Compound  Symmetry  Case  Theory  Result
trigonal Hf2Zr2C2SeS  P3m1  (2,2) superlattice  HSE06 hybrid DFT  D(E) averaged from about 0.4 eV below to about 0.4 eV above EF 0.161 states/eV per atom
trigonal Hf2Sn2S2Se5Te  P3m1  (2,2) superlattice  DFT-LDA  D(E) averaged from about 0.4 eV below to about 0.4 eV above EF 0.144 states/eV per atom
tetragonal BaPtGaSn2  I4mm  -  r2SCAN meta-GGA  D(E) averaged from about 0.4 eV below to about 0.4 eV above EF 0.358 states/eV per atom
tetragonal BaPtSnGe2  I4mm  -  DFT-LDA  D(E) averaged from about 0.4 eV below to about 0.4 eV above EF 0.352 states/eV per atom
Ir2Co3Ni3  Pmm2  1 + 1 superlattice  GGA-PBEsol  D(E) averaged from about 0.4 eV below to about 0.4 eV above EF 1.222 states/eV per atom; spin polarization ratio near the Fermi energy -37.08 %; largest single-site spin moment (m_max) 1.748 μ_B
orthorhombic cobalt monosilicide  Pmmn  -  AM05  D(E) averaged from about 0.4 eV below to about 0.4 eV above EF 0.707 states/eV per atom; spin polarization ratio near the Fermi energy -0.66 %; largest single-site spin moment (m_max) 0.358 μ_B
tetragonal WNi3  P4/mmm  -  r2SCAN meta-GGA  D(E) averaged from about 0.4 eV below to about 0.4 eV above EF 1.412 states/eV per atom
tetragonal Sc4Co3Ga  P4/mmm  -  PBEsol+SOC  D(E) averaged from about 0.4 eV below to about 0.4 eV above EF 0.542 states/eV per atom; largest single-site spin moment (m_max) 0.501 μ_B; largest absolute orbital contribution to an atom's magnetic moment 0.025 μ_B
Ga4AsPSb2  C2/m  1 + 1 superlattice  r2SCAN meta-GGA  D(E) averaged from about 0.4 eV below to about 0.4 eV above EF 0.400 states/eV per atom
orthorhombic HgAsP  I212121  -  GGA-PBEsol  D(E) averaged from about 0.4 eV below to about 0.4 eV above EF 0.139 states/eV per atom
tetragonal Hf3Zr3Ru4Ir2  P4/mmm  (1,1) superlattice  r2SCAN meta-GGA  D(E) averaged from about 0.4 eV below to about 0.4 eV above EF 0.538 states/eV per atom
trigonal PdTeSe  P-3m1  (2,2) superlattice  rVV10  D(E) averaged from about 0.4 eV below to about 0.4 eV above EF 0.487 states/eV per atom; Voigt–Reuss–Hill shear modulus 18.74 GPa; Hill Young's modulus EH 50.71 GPa; c11 108.6 GPa; c12 49.76 GPa; c13 40.94 GPa